Simulation summary

At the B3LYP-D4/C-PCM with no outer waters level, aqueous [TeOF6]²⁻ (pentagonal bipyramidal, singlet) shows a maximum harmonic vibrational wavenumber of 748 cm-1.

According to B3LYP-D4/C-PCM with no outer waters, aqueous [Si(C4H5O6)(OH)3] (tetrahedral, singlet, ligand bound by 1 alcohol O, protonated at alcohol O and carboxyl O ×2; ligand, in any protonation state: L-tartrate) has a maximum harmonic vibrational wavenumber of 3813 cm-1.

According to B3LYP-D4/C-PCM with no outer waters, the aqueous species TiF3(H2O)3⁺ (distorted octahedral, S = 0) has a maximum harmonic vibrational wavenumber of 3807 cm-1.

At the B3LYP-D4/C-PCM with no outer waters level, aqueous [IrCl4(H2O)2]⁻ (octahedral, singlet) shows a maximum harmonic vibrational wavenumber of 3756 cm-1.

According to B3LYP-D4/C-PCM with no outer waters, aqueous [Zr(OH)5(H2O)]⁻ (distorted octahedral, singlet) has a maximum harmonic vibrational wavenumber of 3845 cm-1.

At the B3LYP-D4/C-PCM with no outer waters level, aqueous-phase [Fe(C2H3N3)(OH)(H2O)4]2+ (octahedral, sextet, ligand bound by 1 ring N, protonated at ring N; ligand, in any protonation state: 1,2,3-triazole) shows a maximum harmonic vibrational wavenumber of 3811 cm-1.

According to B3LYP-D4/C-PCM with no outer waters, [RuO2F(OH)2]- (solvent: water) (trigonal bipyramidal, S = 0) (remark: a closed shell was kept, though an open one is lower) has a maximum harmonic vibrational wavenumber of 3745 cm-1.